DFT results

compound & case & theory & remark & log10 of the uptake rate on TiN(100) over that on Si3N4 (150 °C) & log10 of the uptake rate on TiN(100) over that on Si3N4 (250 °C) & log10 of the uptake rate on TiN(100) over that on Si3N4 (350 °C) \\
\hline
adsorbate-free TiN(100) versus a-Si3N4 with coverages of 4.3 NH2 nm⁻² and 4.3 NH nm⁻² & initial uptake of (ethylcyclopentadienyl)(pyrrolyl)ruthenium with no inhibitor, precursor at 10 Pa & transition-state theory on optB88-vdW//r2SCAN+rVV10 (no better than guessing on published processes) & r2SCAN+rVV10 missed its lab check on sticking probabilities; first steps on ideal surfaces, not a film's selectivity; one patch of a glass that a learned potential made; the slab has a lower form; this approach missed its lab check on selectivity; uptake on Si3N4 may be too high; uptake on TiN(100) may be too high & 6.6 & 6.4 & 6.1 \\